* orthorhombic KRbZnSnTe4 [I222]: HSE (remark: doubtful: it includes the strain energy of another functional's geometry) alloy formation enthalpy from the I-42m parent compounds Rb2ZnSnTe4 and K2ZnSnTe4 1.990 meV atom⁻¹